Computed values

| formula | space group | theory | cell volume per atom [Å³/atom] |
|---|---|---|---|
| ordered Cd0.8Hg0.2Te | Imm2 | DFT (PBEsol) | 34.2 |